DFT results

When an In atom (bonded to 5 O; 3.75 Å from the defect) at an O vacancy (charge 0; the missing O was bonded to 1 In and 3 Zn; nearest metals In at 1.4 Å, Zn at 1.9 Å, Zn at 2.0 Å, Zn at 2.2 Å and Zn at 3.2 Å) in amorphous InGaZnO_x (In/Ga/Zn molar ratio 2/1/3) is calculated with LAK on r²SCAN geometries (remark: such values missed their lab check, which had only other elements; a learned potential made the glass; the sign means little, as η is near 1), the ¹¹⁵In nuclear quadrupole coupling constant (C_Q) is -145 MHz.
When an In atom (bonded to 6 O; 4.00 Å from the defect) at interstitial H (charge -1; as H on metal; nearest metals In at 1.8 Å, In at 2.2 Å, In at 2.8 Å, In at 3.0 Å and In at 3.3 Å) in amorphous In-Zn-O with In:Zn = 5:1 is calculated with HSE06 on r²SCAN geometries (remark: such values missed their lab check, which had only other elements; a learned potential made the glass; the structure isn't a minimum in HSE06; usually not the lowest form at this charge), the ¹¹⁵In nuclear quadrupole coupling constant (C_Q) is -278 MHz.
We ran r2SCAN on an In atom (bonded to 6 O; 3.58 Å from the defect) at interstitial H (charge +1; as a hydroxyl; nearest metals Ga at 2.4 Å, In at 2.6 Å, In at 2.7 Å, In at 3.4 Å and In at 3.6 Å) in amorphous In-Ga-O with In:Ga = 3:1 (remark: such values missed their lab check, which had only other elements; a learned potential made the glass) and found that its ¹¹⁵In nuclear quadrupole coupling constant (C_Q) is 314 MHz and its asymmetry parameter η of the electric field gradient tensor is 0.77.
When an In atom (bonded to 6 O at 2.15 to 2.34 Å) in amorphous In-Ga-O with In:Ga = 2:1 (defect-free quenched configuration #5) is calculated with HSE06 on r²SCAN geometries (remark: such values missed their lab check, which had only other elements; a learned potential made the glass; the sign means little, as η is near 1), the ¹¹⁵In nuclear quadrupole coupling constant (C_Q) is 158 MHz.
When an In atom (bonded to 5 O; 2.88 Å from the defect) at interstitial H (charge -1; as H on metal; nearest metals Ga at 1.5 Å, Ga at 2.6 Å, Ga at 2.9 Å, In at 2.9 Å and Ga at 3.0 Å) in amorphous In-Ga-O with In:Ga = 1:1 is calculated with r2SCAN (remark: such values missed their lab check, which had only other elements; a learned potential made the glass; usually not the lowest form at this charge; includes a lasting rearrangement of the glass), the ¹¹⁵In nuclear quadrupole coupling constant (C_Q) is 249 MHz and the asymmetry parameter η of the electric field gradient tensor is 0.80.
When an In atom (bonded to 6 O at 2.04 to 2.44 Å) in amorphous In-Ga-O with In:Ga = 1:5 (defect-free quenched configuration #7) is calculated with HSE06 on r²SCAN geometries (remark: such values missed their lab check, which had only other elements; a learned potential made the glass), the ¹¹⁵In nuclear quadrupole coupling constant (C_Q) is -297 MHz.
When an In atom (bonded to 5 O; 2.48 Å from the defect) at interstitial H (charge -1; as H on metal; nearest metals Ga at 1.6 Å, Zn at 1.8 Å, In at 2.5 Å, Zn at 2.7 Å and Ga at 3.1 Å) in amorphous InGaZnO_x (In/Ga/Zn molar ratio 4/1/1) is calculated with HSE06 on r²SCAN geometries (remark: such values missed their lab check, which had only other elements; a learned potential made the glass; usually not the lowest form at this charge; includes a lasting rearrangement of the glass; the sign means little, as η is near 1), the ¹¹⁵In nuclear quadrupole coupling constant (C_Q) is 248 MHz.
We ran r2SCAN on an In atom (bonded to 5 O and 1 H; to 6 O without the defect; 2.00 Å from the defect) at an O vacancy with one H 4.4 Å away (charge -1; as H on metal; the missing O was bonded to 3 In; the metals nearest to the vacant site are In at 1.5 Å, In at 2.2 Å, Ga at 2.5 Å, In at 2.7 Å and In at 3.5 Å) in amorphous InGaZnO_x (In/Ga/Zn molar ratio 3/1/2) (remark: such values missed their lab check, which had only other elements; a learned potential made the glass; it may ionize in a larger cell; metals trap two of the electrons, and in HSE06 such forms are almost never as stable as charge +1; includes a lasting rearrangement of the glass) and found that its ¹¹⁵In nuclear quadrupole coupling constant (C_Q) is 143 MHz and its asymmetry parameter η of the electric field gradient tensor is 0.79.
We ran LAK on r²SCAN geometries on an In atom (with a share of the trapped electrons; neighbours O at 2.25, 2.26, 2.34, 2.34 and 2.43 Å; nearest metal Zn at 2.97 Å; 2.41 Å from the defect) at interstitial H (charge -1; as a hydroxyl; nearest metals Zn at 2.4 Å, In at 2.4 Å, Zn at 2.4 Å, In at 2.5 Å and Zn at 2.9 Å) in amorphous In-Ga-Zn oxide (In:Ga:Zn = 5:1:6) (remark: such values missed their lab check, which had only other elements; a learned potential made the glass; the structure isn't a minimum in HSE06; it may ionize in a larger cell; metals trap two of the electrons, and in HSE06 such forms are almost never as stable as charge +1) and found that its ¹¹⁵In nuclear quadrupole coupling constant (C_Q) is -176 MHz and its asymmetry parameter η of the electric field gradient tensor is 0.23.
When an In atom (bonded to 6 O; 3.37 Å from the defect) at an O vacancy holding one H (charge -1; as H on metal; the missing O was bonded to 1 In, 1 Ga and 2 Zn; nearest metals Zn at 1.9 Å, Zn at 2.0 Å, Ga at 2.2 Å, In at 2.2 Å and Ga at 3.4 Å) in amorphous InGaZnO_x (In/Ga/Zn molar ratio 1/4/1) is calculated with HSE06 on r²SCAN geometries (remark: such values missed their lab check, which had only other elements; a learned potential made the glass; metals trap two of the electrons, and in HSE06 such forms are almost never as stable as charge +1; includes a lasting rearrangement of the glass; the sign means little, as η is near 1), the ¹¹⁵In nuclear quadrupole coupling constant (C_Q) is -256 MHz.
We ran HSE06 on r²SCAN geometries on an In atom (bonded to 6 O; 3.05 Å from the defect) at interstitial H (charge -1; as a hydroxyl; nearest metals In at 2.7 Å, In at 2.8 Å, In at 2.8 Å, In at 3.0 Å and In at 3.0 Å) in amorphous In-Ga-Zn oxide (In:Ga:Zn = 10:1:1) (remark: such values missed their lab check, which had only other elements; a learned potential made the glass; metals trap two of the electrons, and in HSE06 such forms are almost never as stable as charge +1; includes a lasting rearrangement of the glass) and found that its ¹¹⁵In nuclear quadrupole coupling constant (C_Q) is -315 MHz.
We ran HSE06 on r²SCAN geometries on an In atom (bonded to 5 O; 3.66 Å from the defect) at an O vacancy (charge +2; the missing O was bonded to 1 Ga and 2 Zn; nearest metals Zn at 2.1 Å, Ga at 2.1 Å, Zn at 2.9 Å, In at 2.9 Å and Ga at 3.1 Å) in amorphous InGaZnO4 quenched at 3 K/ps (remark: such values missed their lab check, which had only other elements; a learned potential made the glass; includes a lasting rearrangement of the glass) and found that its ¹¹⁵In nuclear quadrupole coupling constant (C_Q) is 277 MHz.
When an In atom (bonded to 6 O; 2.53 Å from the defect) at interstitial H (charge -1; as H on metal; nearest metals In at 2.1 Å, In at 2.2 Å, In at 2.4 Å, In at 2.5 Å and In at 3.2 Å) in a-In2O3 is calculated with LAK on r²SCAN geometries (remark: such values missed their lab check, which had only other elements; a learned potential made the glass; usually not the lowest form at this charge; includes a lasting rearrangement of the glass), the ¹¹⁵In nuclear quadrupole coupling constant (C_Q) is -312 MHz.
When an In atom (bonded to 6 O; 2.57 Å from the defect) at interstitial H (charge -1; as a hydroxyl; nearest metals In at 2.6 Å, In at 2.6 Å, Zn at 2.8 Å, In at 2.9 Å and Zn at 3.1 Å) in amorphous In-Ga-Zn oxide (In:Ga:Zn = 2:1:2) is calculated with r2SCAN (remark: such values missed their lab check, which had only other elements; a learned potential made the glass; it may ionize in a larger cell; metals trap two of the electrons, and in HSE06 such forms are almost never as stable as charge +1), the ¹¹⁵In nuclear quadrupole coupling constant (C_Q) is -194 MHz and the asymmetry parameter η of the electric field gradient tensor is 0.66.
We ran LAK on r²SCAN geometries on an In atom (bonded to 4 O; to 5 O without the defect; 2.35 Å from the defect) at an O vacancy (charge +2; the missing O was bonded to 2 In and 1 Ga; nearest metals In at 2.1 Å, In at 2.4 Å, Ga at 2.8 Å, Ga at 3.1 Å and Zn at 3.3 Å) in amorphous InGaZnO_x (In/Ga/Zn molar ratio 2/3/1) (remark: such values missed their lab check, which had only other elements; a learned potential made the glass; includes a lasting rearrangement of the glass) and found that its ¹¹⁵In nuclear quadrupole coupling constant (C_Q) is -380 MHz.
We ran r2SCAN on an In atom (neighbours O at 2.06, 2.09, 2.11, 2.20, 2.35 and 2.35 Å; nearest metal In at 2.99 Å; 2.77 Å from the defect) at interstitial H (charge +1; as a hydroxyl; nearest metals Zn at 2.4 Å, In at 2.8 Å, In at 2.8 Å, In at 2.9 Å and In at 3.2 Å) in amorphous In-Zn-O with In:Zn = 2:1 (remark: such values missed their lab check, which had only other elements; a learned potential made the glass) and found that its ¹¹⁵In nuclear quadrupole coupling constant (C_Q) is -231 MHz and its asymmetry parameter η of the electric field gradient tensor is 0.40.
When an In atom (bonded to 5 O; to 6 O without the defect; 2.58 Å from the defect) at an O vacancy holding one H (charge -1; as H on metal; the missing O was bonded to 4 In; nearest metals In at 2.2 Å, In at 2.3 Å, In at 2.5 Å, In at 2.6 Å and Ga at 3.5 Å) in amorphous InGaZnO_x (In/Ga/Zn molar ratio 3/1/1) is calculated with LAK on r²SCAN geometries (remark: such values missed their lab check, which had only other elements; a learned potential made the glass; it may ionize in a larger cell; metals trap two of the electrons, and in HSE06 such forms are almost never as stable as charge +1), the ¹¹⁵In nuclear quadrupole coupling constant (C_Q) is -180 MHz.
When an In atom (bonded to 4 O; to 5 O without the defect; 2.41 Å from the defect) at an O vacancy with one H 2.0 Å away (charge -1; as H on metal; the missing O was bonded to 3 In and 1 Ga; the metals nearest to the vacant site are Ga at 1.8 Å, In at 1.8 Å, In at 2.2 Å, In at 2.4 Å and Ga at 3.8 Å) in amorphous InGaZnO_x (In/Ga/Zn molar ratio 3/2/1) is calculated with r2SCAN (remark: such values missed their lab check, which had only other elements; a learned potential made the glass; it may ionize in a larger cell; metals trap two of the electrons, and in HSE06 such forms are almost never as stable as charge +1), the ¹¹⁵In nuclear quadrupole coupling constant (C_Q) is 186 MHz and the asymmetry parameter η of the electric field gradient tensor is 0.61.
When an In atom (bonded to 6 O; 3.28 Å from the defect) at an O vacancy holding two H (charge +2; as one H on metal and a hydroxyl; the missing O was bonded to 3 Ga; nearest metals Ga at 2.0 Å, Ga at 2.1 Å, Ga at 2.3 Å, Ga at 2.8 Å and Ga at 3.1 Å) in amorphous In-Ga-O with In:Ga = 1:2 is calculated with r2SCAN (remark: such values missed their lab check, which had only other elements; a learned potential made the glass), the ¹¹⁵In nuclear quadrupole coupling constant (C_Q) is 257 MHz and the asymmetry parameter η of the electric field gradient tensor is 0.70.
When an In atom (bonded to 5 O; 3.58 Å from the defect) at an O vacancy (charge +2; the missing O was bonded to 4 Zn; nearest metals Zn at 1.9 Å, Zn at 2.2 Å, Zn at 2.5 Å, Zn at 2.5 Å and Zn at 3.3 Å) in amorphous In-Zn oxide (In:Zn = 1:5) is calculated with r2SCAN (remark: such values missed their lab check, which had only other elements; a learned potential made the glass), the ¹¹⁵In nuclear quadrupole coupling constant (C_Q) is -167 MHz and the asymmetry parameter η of the electric field gradient tensor is 0.56.
We ran HSE06 on r²SCAN geometries on an In atom (neighbours O at 2.05, 2.13, 2.22, 2.23, 2.28 and 2.44 Å; nearest metal In at 3.20 Å; 2.62 Å from the defect) at interstitial H (charge +1; as a hydroxyl; nearest metals Zn at 2.4 Å, In at 2.5 Å, Zn at 2.5 Å, In at 2.6 Å and Zn at 3.0 Å) in amorphous In-Zn-O with In:Zn = 1:3 (remark: such values missed their lab check, which had only other elements; a learned potential made the glass) and found that its ¹¹⁵In nuclear quadrupole coupling constant (C_Q) is 285 MHz and its asymmetry parameter η of the electric field gradient tensor is 0.69.
We ran LAK on r²SCAN geometries on an In atom (with a share of the trapped electrons; neighbours O at 2.11, 2.19 and 2.19 Å; nearest metal Zn at 2.60 Å; 2.87 Å from the defect) at interstitial H (charge -1; as a hydroxyl; nearest metals Ga at 2.5 Å, Zn at 2.7 Å, Ga at 2.8 Å, Zn at 2.9 Å and In at 2.9 Å) in amorphous InGaZnO_x (In/Ga/Zn molar ratio 1/3/6) (remark: such values missed their lab check, which had only other elements; a learned potential made the glass; metals trap two of the electrons, and in HSE06 such forms are almost never as stable as charge +1; includes a lasting rearrangement of the glass) and found that its ¹¹⁵In nuclear quadrupole coupling constant (C_Q) is -387 MHz and its asymmetry parameter η of the electric field gradient tensor is 0.27.
When an In atom (bonded to 6 O; 2.63 Å from the defect) at interstitial H (charge +1; as a hydroxyl; nearest metals Ga at 2.3 Å, In at 2.6 Å, In at 2.8 Å, Ga at 3.1 Å and In at 3.2 Å) in amorphous InGaZnO_x (In/Ga/Zn molar ratio 2/1/1) is calculated with r2SCAN (remark: such values missed their lab check, which had only other elements; a learned potential made the glass; includes a lasting rearrangement of the glass), the ¹¹⁵In nuclear quadrupole coupling constant (C_Q) is 121 MHz and the asymmetry parameter η of the electric field gradient tensor is 0.69.
When an In atom (bonded to 4 O; to 5 O without the defect; 2.41 Å from the defect) at an O vacancy holding two H (charge 0; as two H on metals; the missing O was bonded to 2 In and 1 Zn; nearest metals Zn at 1.8 Å, In at 1.9 Å, In at 2.4 Å, In at 3.1 Å and Zn at 3.6 Å) in amorphous In-Zn-O with In:Zn = 1:2 is calculated with r2SCAN (remark: such values missed their lab check, which had only other elements; a learned potential made the glass), the ¹¹⁵In nuclear quadrupole coupling constant (C_Q) is 188 MHz and the asymmetry parameter η of the electric field gradient tensor is 0.38.